Computed values

MgScTi4Co6 [No. 139], at 5 GPa; DFT-PBEsol; electronic DOS in a window of about ±0.4 eV centered on the Fermi energy: 0.837 states/eV per atom; spin polarization near the Fermi level: 7.95 %; largest local spin magnetic moment μ_spin: 0.394 μ_B
V2CrMo3Mn6 [No. 107], at 4.5 GPa; DFT-PBEsol; electronic DOS in a window of about ±0.4 eV centered on the Fermi energy: 1.065 states/eV per atom
Zr4Ti3Al5V4 [No. 107], on the lattice of Zr4Ti3Mn5V4; TM; electronic DOS in a window of about ±0.4 eV centered on the Fermi energy: 1.107 states/eV per atom
Nb2Sn3Ge [No. 43], +2.4% uniaxial strain along [001]; DFT-r2SCAN; electronic DOS in a window of about ±0.4 eV centered on the Fermi energy: 0.493 states/eV per atom; energy difference ΔE with respect to the unstrained lattice: 4.616 meV per atom; uniaxial stress σ (positive in tension): 2.425 GPa
Pb5SnS5Te [No. 156], -1.5% biaxial strain in the (0001) plane; DFT (LDA); electronic DOS in a window of about ±0.4 eV centered on the Fermi energy: 0.074 states/eV per atom
Cm3CdO4 [R-3m]; DFT-HSE06 (remark: doubtful); electronic DOS in a window of about ±0.4 eV centered on the Fermi energy: 0.260 states/eV per atom
R-phase NiTi [No. 147], +1.12% shear strain between [0001] and [1-100]; optPBE-vdW; electronic DOS in a window of about ±0.4 eV centered on the Fermi energy: 1.221 states/eV per atom
Hf2Mn4Al3 [P-3m1], no spin; PBEsol+SOC; electronic DOS in a window of about ±0.4 eV centered on the Fermi energy: 1.245 states/eV per atom; ΔE vs. FM start: 82.88 meV per Mn atom
MoW3Te8 [No. 8]; HSE12s; electronic DOS in a window of about ±0.4 eV centered on the Fermi energy: 0.165 states/eV per atom
Sc8FeCu2 [No. 12]; DFT (LDA); electronic DOS in a window of about ±0.4 eV centered on the Fermi energy: 0.869 states/eV per atom
NpNi2Si2 [I4/mmm], +2.25% biaxial strain in the (110) plane; DFT-PBEsol (remark: doubtful: the average over energy may be far from the value at the Fermi level itself, and can even change the other way); electronic DOS in a window of about ±0.4 eV centered on the Fermi energy: 1.649 states/eV per atom
MgV2Se4 [Fd-3m]; LAK; electronic DOS in a window of about ±0.4 eV centered on the Fermi energy: 0.610 states/eV per atom; spin polarization near the Fermi level: 99.69 %; largest local spin magnetic moment μ_spin: 1.991 μ_B
PtCo2Ni9 [No. 123], at 4 GPa; AM05; electronic DOS in a window of about ±0.4 eV centered on the Fermi energy: 1.413 states/eV per atom; spin polarization near the Fermi level: -64.82 %; largest local spin magnetic moment μ_spin: 1.743 μ_B
Sr3CaAg8 [C2]; BEEF-vdW; electronic DOS in a window of about ±0.4 eV centered on the Fermi energy: 0.396 states/eV per atom
Sn3Ge7Pb6 [No. 160]; DFT-r2SCAN; electronic DOS in a window of about ±0.4 eV centered on the Fermi energy: 0.168 states/eV per atom
NbRu4Al3 [No. 65]; DFT-r2SCAN (remark: doubtful); electronic DOS in a window of about ±0.4 eV centered on the Fermi energy: 0.499 states/eV per atom
Co3GaAl2 [P4/mmm]; DFT-r2SCAN; electronic DOS in a window of about ±0.4 eV centered on the Fermi energy: 0.501 states/eV per atom
NbMoC2 [No. 189]; DFT-PBEsol (remark: doubtful: the average over energy may be far from the value at the Fermi level itself, and can even change the other way); electronic DOS in a window of about ±0.4 eV centered on the Fermi energy: 0.565 states/eV per atom
NbSe2 [Pa-3]; r²SCAN+D3(BJ); electronic DOS in a window of about ±0.4 eV centered on the Fermi energy: 1.047 states/eV per atom; G_H: 34.78 GPa; Hill Young's modulus E_H: 94.27 GPa; ΔE vs. 1T structure: 409.9 meV per atom; Poisson's ratio ν_H in the Hill approximation: 0.355; longitudinal sound speed in the polycrystalline material: 4.892 km s⁻¹
Mg2Pt9Pd [No. 123]; DFT-HSE06; electronic DOS in a window of about ±0.4 eV centered on the Fermi energy: 0.634 states/eV per atom; G_H: 77.88 GPa; Hill Young's modulus E_H: 209.2 GPa; elastic stiffness constant C11: 292.2 GPa; elastic stiffness constant C12: 186.4 GPa; elastic stiffness constant C13: 184.9 GPa
WTi3O8 [No. 71]; DFT-PBEsol (remark: doubtful: the average over energy may be far from the value at the Fermi level itself, and can even change the other way); electronic DOS in a window of about ±0.4 eV centered on the Fermi energy: 0.519 states/eV per atom
Mn3Pd7 [No. 12], no spin; DFT-r2SCAN; electronic DOS in a window of about ±0.4 eV centered on the Fermi energy: 1.561 states/eV per atom
Y5ScZn6 [No. 71]; DFT-PBEsol; electronic DOS in a window of about ±0.4 eV centered on the Fermi energy: 0.896 states/eV per atom
AuSbAs [No. 198], at 2 GPa; PBEsol+SOC; electronic DOS in a window of about ±0.4 eV centered on the Fermi energy: 0.392 states/eV per atom